Computed values

- Si3C2Sn (P3m1), B substitutional on C (site 2 of 4), 1 in every 12 substituted: r2SCAN ΔE_sub -1.1 eV
- ScZrRuIr (F-43m), Hf substituting for Sc, 1 in 8: HSE06 ΔE_sub 0.4 eV
- SmPdP (P63/mmc), Cu substitutional on Pd, 1 in every 8 substituted: PBEsol ΔE_sub 0.6 eV
- HfCuZn (P31m), In substitutional on Zn, 1 in every 9 substituted: LDA (remark: doubtful: it includes the strain energy of another functional's geometry) ΔE_sub 0.1 eV
- SiGe (C2), As substitutional on Ge (site 2 of 3), 1 in every 15 substituted: MACE-MPA-0 (machine-learned potential) ΔE_sub 0.1 eV
- Cd2HgSeTe2 (C2), P substitutional on Te, 1 in every 8 substituted: HSE06 (remark: doubtful: it includes the strain energy of another functional's geometry) ΔE_sub 1.8 eV
- ScAl2N3 (Cm), Y substitutional on Sc (site 2 of 2), 1 in every 6 substituted: PBEsol ΔE_sub 1.0 eV
- Y3InS (Cmcm), Se substitutional on S, 1 in every 6 substituted: HSE06 ΔE_sub 0.7 eV